First-principles data

Ru2CoNiAl4 in P4mm
functional: LDA
mean density of states in a window of roughly ±0.2 eV centred on EF: 0.555 states/eV per atom